CsMgAgS2 (cesium magnesium silver sulfide) (space group Cmme); r2SCAN-L (remark: doubtful); electron effective mass: 0.48 m_0
Ag2In2STeSe2 (space group C2); r²SCAN; electron effective mass: 0.08 m_0
Ir-Pd-Zn-Sn compound IrPdZnSn (space group I-4m2), neutral zinc-on-iridium antisite, 32-site supercell; HSE; near-Fermi-level density of states (DOS, window half-width ≈ 0.4 eV): 0.317 states/eV per atom
LaNi2SnP (lanthanum nickel tin phosphide) (space group P4/nmm), (1 0 0) surface, film 10.6 angstroms in thickness; HSE; work function Φ: 3.8 eV
V-Co-Pt compound V5CoPt4 (space group P4/mmm), (1 1 0) surface, film 7.5 angstroms in thickness; vdW-DF3-opt2; work function Φ: 5.0 eV
Pt2Al3 (space group P-3m1), Na substituting for Pt, 1 in 18; LDA (remark: doubtful: it includes the strain energy of another functional's geometry); substitutional energy: 4.2 eV
Zr-Ti-Zn-Ga compound ZrTiZnGa (space group I-4m2), vanadium atom occupying a zirconium lattice site, 1 out of 8; GGA-PBEsol; near-Fermi-level density of states (DOS, window half-width ≈ 0.4 eV): 0.777 states/eV per atom
calcium nitride bromide (Ca2NBr) (space group R-3m), (11-20) surface, film 7.3 angstroms in thickness; GGA-PBEsol; surface energy per unit area: 0.9 J/m^2
anti-PbCl2-type caesium sulfide (0 1 0) surface, film 13.2 angstroms in thickness; HSE03; conduction band minimum below the vacuum level: 1.1 eV
Hf3TaSe8 (hafnium tantalum selenide) (space group P-3m1), neutral vacancy on the selenium sublattice (site 1 of 4), 36-site supercell; r2SCAN+D3(BJ); average outward breathing displacement of the defect's nearest neighbours: 0.289 angstrom; largest host-atom relaxation distance: 0.312 angstrom
Cr-Cu-Al compound CrCuAl (space group P4/nmm), neutral copper-on-aluminum antisite, 24-site supercell; r²SCAN (remark: doubtful: the cells may be in different spin or electronic states, so their differences needn't come from the stated change); average outward breathing displacement of the defect's nearest neighbours: -0.015 angstrom; largest host-atom relaxation distance: 0.105 angstrom
V2Ga, (110) film, about 11 Å thick, with Al for the outermost Ga; r²SCAN; magnetic moment per atom: 0.4 Bohr magnetons per atom